DFT results

r2SCAN+rVV10 predicts that Ca3Ga2Sb4 (Pnnm) has a formation enthalpy of -0.79 eV per atom.
r2SCAN+rVV10 predicts that AgSe2Br (P21/c) has a formation enthalpy of -0.20 eV per atom.
r2SCAN+rVV10 gives C17H16N2O4 (P-1) a formation enthalpy of -0.20 eV per atom.
DFT-r2SCAN predicts that Cu6RhF12 (R-3) has a formation enthalpy of -1.62 eV per atom.
DFT-r2SCAN gives MgAgSb (I-4c2) a formation enthalpy of -0.26 eV per atom.
Measurements on AlAsO4 (P3121) find a formation enthalpy of -1431.1 kJ/mol (298.15 K). DFT-r2SCAN predicts that AlAsO4 (I41md) has a formation enthalpy of -2.15 eV per atom.
DFT-r2SCAN gives Sr5MgGa2 (I4/mcm) a formation enthalpy of -0.26 eV per atom.
DFT-r2SCAN gives Ca2Sc2Si2O (I4/mmm) a formation enthalpy of -1.49 eV per atom.